Simulation summary

optB88-vdW gives Ca2SbH in P-6m2 (at 6 GPa) a conduction-band effective mass of 1.11 mₑ. PBE gives Ba3AlAs3 in Cmce (+2.25% shear strain between [010] and [001]) a conduction-band effective mass of 0.67 mₑ.